Simulation summary

r2SCAN gives PtRhRuW in #47 an interband ε2 (3 eV) of 31 and an interband ε2 (5 eV) of 8.7.
r2SCAN predicts that Ca2Pd3Y in #65 has an interband ε2 (0.5 eV) of 25, an interband ε2 (0.75 eV) of 23, an interband ε2 (1 eV) of 38, an interband ε2 (1.25 eV) of 32, an interband ε2 (1.5 eV) of 21 and an interband ε2 (2 eV) of 7.7.
r2SCAN gives AgS3Ta in #63 an interband ε2 (3 eV) of 9.6 and an interband ε2 (5 eV) of 12.
r2SCAN+rVV10 predicts that AlAuBa2 in #160 has an interband ε2 (3 eV) of 3.0 and an interband ε2 (5 eV) of 4.6.
r2SCAN predicts that AuLaPd4 in #216 has an interband ε2 (3 eV) of 14 and an interband ε2 (5 eV) of 9.2.
r2SCAN gives Sc5Mg2Ir2Pd in P4/mbm an interband ε2 (3 eV) of 11 and an interband ε2 (5 eV) of 8.6.
r2SCAN gives AgPt2Y in #123 an interband ε2 (3 eV) of 14 and an interband ε2 (5 eV) of 9.0.
r2SCAN predicts that AlCoNiZr in #216 has an interband ε2 (3 eV) of 13 and an interband ε2 (5 eV) of 14.
r2SCAN gives InNi4Y in #65 an interband ε2 (0.5 eV) of 89, an interband ε2 (0.75 eV) of 48, an interband ε2 (1 eV) of 38, an interband ε2 (1.25 eV) of 33, an interband ε2 (1.5 eV) of 25 and an interband ε2 (2 eV) of 17.
r2SCAN+rVV10 predicts that Sb5Y4Zr in #139 has an interband ε2 (0.5 eV) of 19, an interband ε2 (0.75 eV) of 12, an interband ε2 (1 eV) of 12, an interband ε2 (1.25 eV) of 11, an interband ε2 (1.5 eV) of 12 and an interband ε2 (2 eV) of 11.
r2SCAN predicts that CaO4RuSr in #107 has an interband ε2 (0.5 eV) of 0.97, an interband ε2 (0.75 eV) of 0.23, an interband ε2 (1 eV) of 0.11, an interband ε2 (1.25 eV) of 0.05, an interband ε2 (1.5 eV) of 0.03 and an interband ε2 (2 eV) of 0.09.
r2SCAN gives La2Ni3PtSi4 in P-4m2 an interband ε2 (3 eV) of 11 and an interband ε2 (5 eV) of 10.
r2SCAN gives Ca4Ga5Rh9 in #166 an interband ε2 (3 eV) of 7.1 and an interband ε2 (5 eV) of 5.8.
r2SCAN predicts that Hf2NiSi3 in Fmmm has an interband ε2 (0.5 eV) of 59, an interband ε2 (0.75 eV) of 43, an interband ε2 (1 eV) of 36, an interband ε2 (1.25 eV) of 28, an interband ε2 (1.5 eV) of 23 and an interband ε2 (2 eV) of 21.
r2SCAN predicts that Al7La3Ni2 in #166 has an interband ε2 (0.5 eV) of 62, an interband ε2 (0.75 eV) of 44, an interband ε2 (1 eV) of 32, an interband ε2 (1.25 eV) of 28, an interband ε2 (1.5 eV) of 26 and an interband ε2 (2 eV) of 27.
r2SCAN predicts that Al2CuW in #65 has an interband ε2 (0.5 eV) of 28, an interband ε2 (0.75 eV) of 22, an interband ε2 (1 eV) of 21, an interband ε2 (1.25 eV) of 18, an interband ε2 (1.5 eV) of 19 and an interband ε2 (2 eV) of 17.